{"compound": "amorphous InGaZnO4 of low density (4.75 g/cm³)", "system": "Zn atom (bonded to 4 O; 2.62 Å from the defect) at an O vacancy (charge 0; the missing O was bonded to 2 Ga and 1 Zn; nearest metals Ga at 2.1 Å, Ga at 2.4 Å, Zn at 2.6 Å, In at 3.6 Å and In at 3.6 Å)", "method": "HSE06 on r²SCAN geometries", "remark": "such values missed their lab check; a learned potential made the glass", "quadrupole coupling C_Q of ⁶⁷Zn [MHz]": 36.5}